Computed values

According to r²SCAN+rVV10, AuTeO4 [Cmmm, orthorhombic] has a reflectance at a wavelength of 450 nm of 16 %, a reflectance at a wavelength of 550 nm of 18 %, a reflectance at a wavelength of 633 nm of 21 % and a reflectance at a wavelength of 650 nm of 22 %.
At the r2SCAN level, Sr2Ca6RhAu [Fm-3m, cubic] shows a mean Bader atomic volume of strontium of 40.3 Å3, a mean Bader atomic volume of calcium of 24.2 Å3, a mean Bader atomic volume of rhodium of 82.0 Å3 and a mean Bader atomic volume of gold of 73.1 Å3.